First-principles data

non-crystalline In–Ga–Zn oxide with [In]:[Ga]:[Zn] = 2:1:2, Zn atom (neighbours O at 1.98, 2.00 and 2.02 Å; H at 1.65 Å; nearest metal Ga at 2.94 Å; 1.65 Å from the defect) at an O vacancy holding one H (charge +1; as H on metal; the missing O was bonded to 1 Ga and 3 Zn; nearest metals Zn at 2.0 Å, Zn at 2.2 Å, Ga at 2.3 Å, Zn at 2.7 Å and Zn at 3.3 Å) by r²SCAN (remark: not checked against measurements; a learned potential made the glass; without the cell's charged background, about 0.2 eV higher per unit of positive charge; with the core hole its sign may differ) => Zn 1s XPS binding energy shift (initial-state approximation) referenced to the mean of all Zn sites in the defect-free film 0.36 eV, initial-state ΔBE(Zn 1s) vs. the same atom without the defect 0.59 eV
non-crystalline In–Ga–Zn oxide with [In]:[Ga]:[Zn] = 1:3:6, Zn atom (bonded to 4 O; 3.51 Å from the defect) at interstitial H (charge +1; as a hydroxyl; nearest metals Ga at 2.4 Å, Ga at 2.5 Å, Zn at 2.8 Å, In at 3.4 Å and Zn at 3.5 Å) by r²SCAN (remark: not checked against measurements; a learned potential made the glass; without the cell's charged background, about 0.2 eV higher per unit of positive charge; with the core hole its sign may differ) => Zn 1s XPS binding energy shift (initial-state approximation) referenced to the mean of all Zn sites in the defect-free film -0.19 eV, initial-state ΔBE(Zn 1s) vs. the same atom without the defect 0.08 eV
amorphous GaZnO_x (Ga/Zn = 1/5), Zn atom (bonded to 4 O; 2.57 Å from the defect) at an O vacancy (charge +2; the missing O was bonded to 4 Zn; nearest metals Zn at 2.3 Å, Zn at 2.4 Å, Zn at 2.6 Å, Zn at 3.3 Å and Zn at 3.4 Å) by r²SCAN (remark: not checked against measurements; a learned potential made the glass; without the cell's charged background, about 0.2 eV higher per unit of positive charge; with the core hole its sign may differ) => Zn 1s XPS binding energy shift (initial-state approximation) referenced to the mean of all Zn sites in the defect-free film 0.10 eV, initial-state ΔBE(Zn 1s) vs. the same atom without the defect 0.13 eV
amorphous InZnO_x (In/Zn = 1/5), Zn atom (bonded to 4 O; 3.07 Å from the defect) at interstitial H (charge +1; as a hydroxyl; nearest metals Zn at 2.3 Å, Zn at 2.4 Å, Zn at 2.5 Å, Zn at 2.6 Å and Zn at 3.1 Å) by r²SCAN (remark: not checked against measurements; a learned potential made the glass; without the cell's charged background, about 0.2 eV higher per unit of positive charge; with the core hole its sign may differ) => Zn 1s XPS binding energy shift (initial-state approximation) referenced to the mean of all Zn sites in the defect-free film -0.06 eV, initial-state ΔBE(Zn 1s) vs. the same atom without the defect 0.05 eV
amorphous In-Ga-Zn oxide (In:Ga:Zn = 2:1:3), Zn atom (bonded to 4 O; 2.73 Å from the defect) at interstitial H (charge -1; as H on metal; nearest metals Zn at 1.7 Å, In at 1.8 Å, Zn at 2.7 Å, Zn at 2.8 Å and Zn at 3.0 Å) by r²SCAN (remark: not checked against measurements; a learned potential made the glass; usually not the lowest form at this charge; includes a lasting rearrangement of the glass; without the cell's charged background, about 0.2 eV higher per unit of positive charge; with the core hole its sign may differ) => Zn 1s XPS binding energy shift (initial-state approximation) referenced to the mean of all Zn sites in the defect-free film 0.16 eV, initial-state ΔBE(Zn 1s) vs. the same atom without the defect -0.07 eV
amorphous GaZnO_x (Ga/Zn = 1/1), Zn atom (bonded to 4 O; 3.52 Å from the defect) at interstitial H (charge -1; as H on metal; nearest metals Zn at 1.6 Å, Ga at 1.8 Å, Zn at 2.4 Å, Ga at 3.0 Å and Zn at 3.1 Å) by r²SCAN (remark: not checked against measurements; a learned potential made the glass; usually not the lowest form at this charge; without the cell's charged background, about 0.2 eV higher per unit of positive charge; with the core hole its sign may differ) => Zn 1s XPS binding energy shift (initial-state approximation) referenced to the mean of all Zn sites in the defect-free film -0.07 eV, initial-state ΔBE(Zn 1s) vs. the same atom without the defect -0.30 eV
non-crystalline In–Ga–Zn oxide with [In]:[Ga]:[Zn] = 1:1:2, Zn atom (bonded to 4 O; 3.94 Å from the defect) at an O vacancy holding one H (charge +1; as H on metal; the missing O was bonded to 1 Ga and 2 Zn; nearest metals Ga at 1.9 Å, Zn at 1.9 Å, Zn at 2.5 Å, Ga at 3.3 Å and Zn at 3.4 Å) by r²SCAN (remark: not checked against measurements; a learned potential made the glass; without the cell's charged background, about 0.2 eV higher per unit of positive charge; with the core hole its sign may differ) => Zn 1s XPS binding energy shift (initial-state approximation) referenced to the mean of all Zn sites in the defect-free film -0.09 eV, initial-state ΔBE(Zn 1s) vs. the same atom without the defect -0.03 eV
amorphous InZnO_x (In/Zn = 2/1), Zn atom (bonded to 4 O; to 5 O without the defect; 2.46 Å from the defect) at an O vacancy holding two H (charge 0; as two H on metals; the missing O was bonded to 3 In and 1 Zn; nearest metals In at 2.0 Å, In at 2.1 Å, In at 2.4 Å, Zn at 2.7 Å and In at 3.3 Å) by r²SCAN (remark: not checked against measurements; a learned potential made the glass; with the core hole its sign may differ) => Zn 1s XPS binding energy shift (initial-state approximation) referenced to the mean of all Zn sites in the defect-free film -0.14 eV, initial-state ΔBE(Zn 1s) vs. the same atom without the defect 0.12 eV
amorphous GaZnO_x (Ga/Zn = 1/2), Zn atom (bonded to 4 O; 3.61 Å from the defect) (the higher in shift of 2 such) at an O vacancy holding two H (charge 0; as two H on metals; the missing O was bonded to 2 Ga and 1 Zn; nearest metals Zn at 1.7 Å, Ga at 2.3 Å, Ga at 2.3 Å, Zn at 3.4 Å and Ga at 3.4 Å) by r²SCAN (remark: not checked against measurements; a learned potential made the glass; with the core hole its sign may differ) => Zn 1s XPS binding energy shift (initial-state approximation) referenced to the mean of all Zn sites in the defect-free film -0.01 eV, initial-state ΔBE(Zn 1s) vs. the same atom without the defect -0.03 eV
non-crystalline In–Ga–Zn oxide with [In]:[Ga]:[Zn] = 4:1:1, Zn atom (bonded to 5 O; 2.45 Å from the defect) at interstitial H (charge -1; as a hydroxyl; nearest metals Zn at 2.5 Å, In at 2.5 Å, In at 2.7 Å, In at 2.8 Å and In at 3.0 Å) by r²SCAN (remark: not checked against measurements; a learned potential made the glass; metals trap two of the electrons, and in HSE06 such forms are almost never as stable as charge +1; includes a lasting rearrangement of the glass; without the cell's charged background, about 0.2 eV higher per unit of positive charge; with the core hole its sign may differ) => Zn 1s XPS binding energy shift (initial-state approximation) referenced to the mean of all Zn sites in the defect-free film 0.19 eV, initial-state ΔBE(Zn 1s) vs. the same atom without the defect 0.44 eV
amorphous InZnO_x (In/Zn = 1/3), Zn atom (bonded to 4 O; 3.56 Å from the defect) at two interstitial H from a split H2 (charge 0; as one H on metal and a hydroxyl; the metals nearest to either H are Zn at 1.6 Å, Zn at 2.3 Å, Zn at 2.4 Å, Zn at 2.4 Å and Zn at 2.6 Å) by r²SCAN (remark: not checked against measurements; a learned potential made the glass; with the core hole its sign may differ) => Zn 1s XPS binding energy shift (initial-state approximation) referenced to the mean of all Zn sites in the defect-free film 0.11 eV, initial-state ΔBE(Zn 1s) vs. the same atom without the defect -0.02 eV
non-crystalline In–Ga–Zn oxide with [In]:[Ga]:[Zn] = 4:2:3, Zn atom (with a share of the trapped electrons; neighbours O at 1.91, 1.98 and 2.33 Å; nearest metal Ga at 2.50 Å; 1.72 Å from the defect) at an O vacancy (charge 0; the missing O was bonded to 1 In, 1 Ga and 2 Zn; nearest metals Ga at 1.5 Å, Zn at 1.7 Å, Zn at 2.1 Å, In at 2.4 Å and Zn at 3.4 Å) by r²SCAN (remark: not checked against measurements; a learned potential made the glass; with the core hole its sign may differ) => Zn 1s XPS binding energy shift (initial-state approximation) referenced to the mean of all Zn sites in the defect-free film 0.93 eV, initial-state ΔBE(Zn 1s) vs. the same atom without the defect 0.41 eV
amorphous In-Zn oxide (In:Zn = 1:2), Zn atom (bonded to 4 O; 3.30 Å from the defect) at an O vacancy holding one H (charge +1; as H on metal; the missing O was bonded to 3 In and 2 Zn; nearest metals Zn at 1.9 Å, In at 2.1 Å, In at 2.5 Å, In at 2.7 Å and Zn at 2.7 Å) by r²SCAN (remark: not checked against measurements; a learned potential made the glass; without the cell's charged background, about 0.2 eV higher per unit of positive charge; with the core hole its sign may differ) => Zn 1s XPS binding energy shift (initial-state approximation) referenced to the mean of all Zn sites in the defect-free film 0.17 eV, initial-state ΔBE(Zn 1s) vs. the same atom without the defect 0.11 eV
non-crystalline In–Ga–Zn oxide with [In]:[Ga]:[Zn] = 2:3:1, Zn atom (bonded to 4 O; to 5 O without the defect; 2.57 Å from the defect) at an O vacancy with one H 3.0 Å away (charge -1; as H on metal; the missing O was bonded to 2 Ga and 1 Zn; the metals nearest to the vacant site are Zn at 1.8 Å, In at 2.0 Å, In at 2.5 Å, Ga at 3.3 Å and Ga at 3.5 Å) by r²SCAN (remark: not checked against measurements; a learned potential made the glass; metals trap two of the electrons, and in HSE06 such forms are almost never as stable as charge +1; includes a lasting rearrangement of the glass; without the cell's charged background, about 0.2 eV higher per unit of positive charge; with the core hole its sign may differ) => Zn 1s XPS binding energy shift (initial-state approximation) referenced to the mean of all Zn sites in the defect-free film 0.49 eV, initial-state ΔBE(Zn 1s) vs. the same atom without the defect 0.44 eV
non-crystalline In–Ga–Zn oxide with [In]:[Ga]:[Zn] = 1:1:4, Zn atom (bonded to 4 O; 3.89 Å from the defect) (the lower in shift of 2 such) at an O vacancy with one H 4.2 Å away (charge -1; as H on metal; the missing O was bonded to 1 In and 3 Zn; the metals nearest to the vacant site are Ga at 1.5 Å, In at 1.8 Å, Zn at 2.5 Å, Zn at 2.6 Å and Zn at 3.3 Å) by r²SCAN (remark: not checked against measurements; a learned potential made the glass; metals trap two of the electrons, and in HSE06 such forms are almost never as stable as charge +1; without the cell's charged background, about 0.2 eV higher per unit of positive charge; with the core hole its sign may differ) => Zn 1s XPS binding energy shift (initial-state approximation) referenced to the mean of all Zn sites in the defect-free film -0.07 eV, initial-state ΔBE(Zn 1s) vs. the same atom without the defect 0.01 eV
non-crystalline In–Ga–Zn oxide with [In]:[Ga]:[Zn] = 5:1:3, Zn atom (bonded to 5 O; 3.45 Å from the defect) at an O vacancy (charge 0; the missing O was bonded to 2 In and 2 Zn; nearest metals Zn at 1.5 Å, In at 1.9 Å, In at 2.0 Å, Zn at 2.9 Å and Zn at 3.5 Å) by r²SCAN (remark: not checked against measurements; a learned potential made the glass; the structure isn't a minimum in HSE06; with the core hole its sign may differ) => Zn 1s XPS binding energy shift (initial-state approximation) referenced to the mean of all Zn sites in the defect-free film -0.09 eV, initial-state ΔBE(Zn 1s) vs. the same atom without the defect -0.08 eV
non-crystalline In–Ga–Zn oxide with [In]:[Ga]:[Zn] = 3:1:2, Zn atom (bonded to 3 O; to 4 O without the defect; 2.76 Å from the defect) at an O vacancy holding two H (charge 0; as two H on metals; the missing O was bonded to 2 In, 1 Ga and 1 Zn; nearest metals In at 2.0 Å, In at 2.2 Å, Ga at 2.3 Å, Zn at 2.8 Å and Ga at 3.3 Å) by r²SCAN (remark: not checked against measurements; a learned potential made the glass; includes a lasting rearrangement of the glass; with the core hole its sign may differ) => Zn 1s XPS binding energy shift (initial-state approximation) referenced to the mean of all Zn sites in the defect-free film 0.72 eV, initial-state ΔBE(Zn 1s) vs. the same atom without the defect 0.65 eV
amorphous In-Ga-Zn oxide (In:Ga:Zn = 3:2:1), Zn atom (bonded to 4 O; 3.03 Å from the defect) at interstitial H (charge -1; as H on metal; nearest metals In at 1.8 Å, In at 1.9 Å, Zn at 3.0 Å, In at 3.2 Å and Ga at 3.2 Å) by r²SCAN (remark: not checked against measurements; a learned potential made the glass; usually not the lowest form at this charge; includes a lasting rearrangement of the glass; without the cell's charged background, about 0.2 eV higher per unit of positive charge; with the core hole its sign may differ) => Zn 1s XPS binding energy shift (initial-state approximation) referenced to the mean of all Zn sites in the defect-free film 0.09 eV, initial-state ΔBE(Zn 1s) vs. the same atom without the defect -0.05 eV
non-crystalline In–Ga–Zn oxide with [In]:[Ga]:[Zn] = 3:1:1, Zn atom (bonded to 4 O; 3.57 Å from the defect) at an O vacancy (charge +2; the missing O was bonded to 3 In; nearest metals In at 2.2 Å, In at 2.5 Å, In at 3.1 Å, Ga at 3.5 Å and In at 3.5 Å) by r²SCAN (remark: not checked against measurements; a learned potential made the glass; without the cell's charged background, about 0.2 eV higher per unit of positive charge; with the core hole its sign may differ) => Zn 1s XPS binding energy shift (initial-state approximation) referenced to the mean of all Zn sites in the defect-free film 0.10 eV, initial-state ΔBE(Zn 1s) vs. the same atom without the defect -0.05 eV
amorphous GaZnO_x (Ga/Zn = 5/1), Zn atom (bonded to 4 O; to 5 O without the defect; 2.27 Å from the defect) at an O vacancy (charge 0; the missing O was bonded to 2 Ga and 1 Zn; nearest metals Ga at 1.4 Å, Ga at 1.6 Å, Zn at 2.3 Å, Ga at 2.8 Å and Ga at 3.2 Å) by r²SCAN (remark: not checked against measurements; a learned potential made the glass; with the core hole its sign may differ) => Zn 1s XPS binding energy shift (initial-state approximation) referenced to the mean of all Zn sites in the defect-free film 0.45 eV, initial-state ΔBE(Zn 1s) vs. the same atom without the defect 0.52 eV
amorphous InZnO_x (In/Zn = 5/1), Zn atom (bonded to 4 O; 2.39 Å from the defect) (the lower in shift of 2 such) at interstitial H (charge -1; as a hydroxyl; nearest metals Zn at 2.4 Å, Zn at 2.4 Å, Zn at 2.5 Å, In at 2.5 Å and In at 3.1 Å) by r²SCAN (remark: not checked against measurements; a learned potential made the glass; metals trap two of the electrons, and in HSE06 such forms are almost never as stable as charge +1; includes a lasting rearrangement of the glass; without the cell's charged background, about 0.2 eV higher per unit of positive charge; with the core hole its sign may differ) => Zn 1s XPS binding energy shift (initial-state approximation) referenced to the mean of all Zn sites in the defect-free film -0.11 eV, initial-state ΔBE(Zn 1s) vs. the same atom without the defect -0.03 eV
amorphous In-Ga-Zn oxide (In:Ga:Zn = 1:3:2), Zn atom (bonded to 4 O; 3.88 Å from the defect) at an O vacancy (charge 0; the missing O was bonded to 1 In, 2 Ga and 1 Zn; nearest metals In at 1.6 Å, Ga at 2.0 Å, Zn at 2.1 Å, Ga at 2.2 Å and Zn at 3.6 Å) by r²SCAN (remark: not checked against measurements; a learned potential made the glass; with the core hole its sign may differ) => Zn 1s XPS binding energy shift (initial-state approximation) referenced to the mean of all Zn sites in the defect-free film -0.51 eV, initial-state ΔBE(Zn 1s) vs. the same atom without the defect -0.07 eV
amorphous In-Ga-Zn oxide (In:Ga:Zn = 5:1:6), Zn atom (bonded to 5 O; to 6 O without the defect; 2.72 Å from the defect) at an O vacancy (charge 0; the missing O was bonded to 2 In and 2 Zn; nearest metals In at 1.6 Å, In at 1.9 Å, Zn at 2.3 Å, Zn at 2.7 Å and Zn at 2.9 Å) by r²SCAN (remark: not checked against measurements; a learned potential made the glass; with the core hole its sign may differ) => Zn 1s XPS binding energy shift (initial-state approximation) referenced to the mean of all Zn sites in the defect-free film 0.02 eV, initial-state ΔBE(Zn 1s) vs. the same atom without the defect 0.27 eV